First-principles data

crystal; space group; case; theory; remark; result
gaseous ZrCl(NMe2)2; -; name: chlorobis(dimethylamido)zirconium; G0W0@ωB97X-D3(BJ)//ωB97X-D3(BJ); not checked against measurements; "electron binding energy of occupied level 1, numbered downward from the highest with degenerate levels taken together 6.1 eV; electron binding energy of occupied level 2, numbered downward from the highest with degenerate levels taken together 8.6 eV; electron binding energy of occupied level 3, numbered downward from the highest with degenerate levels taken together 9.0 eV; electron binding energy of occupied level 4, numbered downward from the highest with degenerate levels taken together 10.8 eV; electron binding energy of occupied level 5, numbered downward from the highest with degenerate levels taken together 11.2 eV; electron binding energy of occupied level 6, numbered downward from the highest with degenerate levels taken together 11.3 eV"
alpha-Al2O3; R-3c; substitutional C on the Al site (CAl), spin-polarized, total moment 0 μB at charge state +1 and 1 μB at charge state 0; HSE06; -; "(+1/0) donor level above the valence band 4.75 eV; (+1/0) donor level below the conduction band 3.36 eV"
gas-phase electron-impact dissociative ionization e + TiF4(C2H4) → TiF3(C2H4)⁺ + F + 2e; -; -; CCSD(T)//ωB97X-D3(BJ); "not checked against measurements; some of this molecule's thresholds have a large triples correction"; 0 K thermochemical threshold energy 13.15 eV
surface-hydroxylated m-HfO2(-111) (2.3 OH_t and 2.3 OH_br per nm²); -; "surface Hf atom (bonded to 6 O, and to F of the adsorbate; 1.8 Å below the adsorbate-free surface's top heavy atom; one of 2 alike) beside intact adsorbed TiF4, adsorbate coverage of 0.76 per nm²"; PBEsol ΔSCF on r²SCAN+rVV10 geometries; "its lab check passed, but had no case like this; less sure for a transition metal in a compound"; EB(Hf 4f7/2) − EB(substrate Hf 4f7/2) 0.19 eV
Ge (Fd-3m) doped with 1.56 at.% substitutional O (6.8×10²⁰ cm⁻³); -; periodic array of neutral dopants, at the undoped r2SCAN lattice, site symmetry mm2, no spin-orbit coupling, conduction band edge taken at L; HSE06 on r²SCAN geometries; "not checked against measurements; another form is close in energy, and other methods may prefer it; other states lie between the host-like edges; the band edge that is followed isn't the host's outermost in this method"; calculated doping-induced change in the separation of the host-like conduction and valence band edges 0.188 eV
MoP; P-6m2; interstitial Cr; optB86b-vdW on r²SCAN geometries; not checked against measurements; Cr defect formation energy (reference: elemental bulk Cr) 4.66 eV
hydrogen-passivated Si(100)-2×1 surface with one H bonded to each dimer Si atom; -; reaction Si-H* + SiH3Me → Si-SiH2Me* + H2 (ligand exchange on a hydrogen-ended surface), 1.18 nm² supercell; HSE06-D3(BJ)//r²SCAN+rVV10 with a CCSD(T) cluster correction; not checked against measurements; "energy of adsorption of the unreacted species (exothermic taken as negative) -0.31 eV; ΔE from infinitely separated reactants to infinitely separated products -0.20 eV"
a free-standing (-111) film of 6 cation layers cut from monoclinic (P21/c) HfO2; -; with 2 H2O taken up on each face, doped with 1 Ti for Hf per 44 Å² cell, dopants in the outermost cation layer; r²SCAN on r²SCAN+rVV10 geometries; "not checked against measurements; sensitive to the arrangement of H"; ΔE_vac(doped) − ΔE_vac(undoped) with ΔE_vac taken as dopant-side face minus far face 0.16 eV
fragmentation of surface-bound CH3N(CH)CHC(CH2)O into CH3NCHC(CH2)O and CH adsorbates on NiSi(010) (Ni and Si in the terminating layer, unit cell edges b < a < c); -; -; harmonic transition-state theory on optB88-vdW//rev-vdW-DF2; the same calculation in rev-vdW-DF2 missed its lab check on barriers; "log10 of the forward rate constant in s⁻¹ at 200 °C 1.2; log10 of the forward rate constant in s⁻¹ at 300 °C 3.2; log10 of the forward rate constant in s⁻¹ at 400 °C 4.6; common logarithm of the rate constant of the back reaction in s⁻¹ per site, at 300 °C and unit coverages -3.6"
amorphous InGaO_x (In/Ga = 1/1); -; "O atom (neighbours Ga at 1.83 Å (which has 3 O), In at 2.10 Å (6 O), In at 2.45 Å (6 O); 2.99 Å from the defect) at an O vacancy (charge +1; the missing O was bonded to 1 In and 2 Ga; nearest metals Ga at 1.6 Å, In at 2.1 Å, Ga at 2.8 Å, In at 3.4 Å and Ga at 3.5 Å)"; LAK on r²SCAN geometries; a learned potential made the glass; "integrated s spin density within the atom's PAW sphere 0.004 electrons; np↑ − np↓ within the atomic PAW sphere 0.081 electrons"
alpha-quartz SiO2; P3221; B on Si's site next to interstitial Li, charge -1, spin 1/2, about C1 symmetry, nucleus: Si with 4 O at 1.66 to 1.75 Å and 1 Li at 2.60 Å, with the most spin; PBEsol on HSE06 geometries; "this charge is never the stable one; the isotropic part lacks core polarization"; "Si-29 contact hyperfine constant -686 MHz; anisotropic part b of the silicon-29 hyperfine interaction (where A∥ = a + 2b) -30.3 MHz"
Y atom dissolved interstitially in amorphous Mo2C; -; starting positions at the largest voids, after relaxation, mean over sites; r2SCAN; a learned potential made the glass; "Bader charge of Y at the saddle point of the lowest-barrier hop 1.46 e; Bader atomic volume of Y at the saddle point of the lowest-barrier jump 13.4 Å3; magnetic moment of Y at the easiest hop's saddle 0 μB; nearest-neighbor distance of Y at the saddle point of the lowest-barrier hop 2.36 Å"
gas-phase protolysis Ti(N(CH3)2)3Cp + HI → Ti(N(CH3)2)2CpI + HN(CH3)2; -; -; ωB97X-D3(BJ); -; "length of the new titanium–iodine bond in the first reaction product 2.65 Å; Mayer bond order of the first product's new titanium–iodine bond 1.03; Hirshfeld partial charge on the Ti atom of the first product 0.36 e; newly formed H–N bond distance in product 2 1.01 Å; Mayer bond order of the new H-N bond in the second product 0.98"
orthorhombic (Pca2_1) Hf0.5Zr0.5O2(001) ferroelectric capacitor with Ti-terminated TiN(111) electrodes at zero bias; -; 8 cation layers thick, ordered alloy, rock-salt TiN strained to match the film, abrupt interfaces, single domain, polarization referenced to cubic fluorite, 1/2 extra H per outermost cation at the top interface, polarization pointing away from that interface; spin-polarized r²SCAN+rVV10 on geometries relaxed without spin; "not checked against measurements; the film became distorted at an interface; the reference film became distorted at an interface; includes any change in the interface's reconstruction"; energy change from the stoichiometric interface, relative to H2 at 0 K, uncorrected -0.61 eV per H added
interstitial O near the interface of orthorhombic Hf0.5Zr0.5O2(100) on amorphous Al2O3; -; 2.4 Å into the amorphous Al2O3 from interface 1, bonded to 4 Al at charge 0, bonded to 3 Al at charge -2; r2SCAN; "one site in one model; not converged with the cell's size; the same calculation in HSE06 missed its lab check"; CTL (0/-2) relative to the o-Hf0.5Zr0.5O2 VBM 1.64 eV
unpassivated (110) face of rutile-structured TiO2; -; ordered monolayer of the sulfonic acid C8H18O3S (R-SO3H → RSO3* + H*, R = octyl, H* on a surface anion); BEEF-vdW on rev-vdW-DF2 geometries; "not checked against measurements; sensitive to the slab's thickness; a small difference, which magnifies errors"; energy change per molecule added on taking the packing density from 2.61 to 3.49 per nm² (negative if energy is released) -1.2 eV